- YInO3 in Ibca: HSE06 enthalpy of formation -2.64 eV atom⁻¹